First-principles data

## rhombohedral Al₆C₃N₂ (R3̄m, no. 166)
HSE06 results
calculated band gap: 0.44 eV